r²SCAN+D4 gives Bi$_{2}$RhTh$_{2}$ [No. 224] a formation enthalpy of -0.78 eV atom⁻¹. r2SCAN gives Pb(OH)$_{2}$ (lead(II) hydroxide) [No. 43] a formation enthalpy of -1.09 eV atom⁻¹. In experiments on Pb(OH)2 (phase not stated), the formation enthalpy is -515.9 kJ/mol (298 K, precipitated).